Calculated properties

We ran r²SCAN on O3S5Zr4 (Pm, no. 6) and found that its average bond length from O to its 3 closest atoms is 2.172 angstrom and its average bond length from S to its 3 closest atoms is 2.610 angstrom.

When Hf2O3S5Sn2 (Cm, no. 8) is calculated with r²SCAN, the average bond length from O to its 3 closest atoms is 2.183 angstrom and the average bond length from S to its 3 closest atoms is 2.544 angstrom.